{"compound": "MgBe3Te4", "space_group": "Pmn21", "method": "HSE06", "V/N [Å³ per atom]": 24.9}
{"compound": "MgAs", "space_group": "Pbca, #61", "method": "r²SCAN", "V/N [Å³ per atom]": 22.5}
{"compound": "KNa₂NbS₄", "space_group": "P4̄2₁c, #114", "method": "r2SCAN+rVV10", "V/N [Å³ per atom]": 24.1}
{"compound": "CoMn₂Rh₃O₈", "space_group": "R3̄m, #166", "method": "r²SCAN", "V/N [Å³ per atom]": 10.9}
{"compound": "BeAl₂SeS₃", "space_group": "Pnma, #62", "method": "HSE06+D3", "V/N [Å³ per atom]": 19.2}
{"compound": "Ba₂ZnTeF₄", "space_group": "Pmn2₁, #31", "method": "r²SCAN", "V/N [Å³ per atom]": 22.2}
{"compound": "Y₄As₂S₃", "space_group": "P2/m, #10", "method": "r2SCAN+D4", "V/N [Å³ per atom]": 25.2}
{"compound": "Ba₃LaZr₄Sb₄", "space_group": "P4/nmm, #129", "method": "r²SCAN", "V/N [Å³ per atom]": 32.6}